When Ag1 Au1 Pd1 Sn2 (space group P3m1) is calculated with PBEsol, the bulk modulus K is 103 GPa. We ran r2SCANh on Ca1 S2 Sr1 (space group P4/mmm) (ε_biax = +3% in the (001) plane, all other strains zero) and found that its calculated smallest valence-to-conduction band gap at the same k-point is 3.549 eV.